| crystal | system | theory | remark | net growth per cycle (GPC) of Mo at 400 °C [atoms/nm²] |
|---|---|---|---|---|
| thermal ALD of Mo on Mo(111) using Mo(C₆H₆)₂ and O₂ | doses: 10 Pa for 2 s then 100 Pa for 10 s, with 5 s purges | a mean-field microkinetic model on r²SCAN+rVV10//rev-vdW-DF2 (worse than guessing on published processes) | this model missed its lab check; the growth of metal is probably false, as such processes give oxides; the model has no sink for the precursor's carbon, so any that stays limits growth; saturation is unsure, as dense layers rebuild the surface; self-limited growth | 1.6 |